First-principles data

monoclinic InPbI2Br (space group Cm) by DFT (r2SCAN) → avg. 1NN shell distance (Pb site) 3.138 Å
monoclinic Pb3O4 (lead oxide) (space group P21/c) by rVV10 → avg. 1NN shell distance (Pb site) 2.242 Å